DFT results

When Y4HfZrSi2O14 (#8) is calculated with DFT (PBE) (remark: doubtful: it includes the strain energy of another functional's geometry), the ΔH_mix relative to Y2HfSiO7 (Cm) and Y2ZrSiO7 (Cm) is 0.235 meV/atom.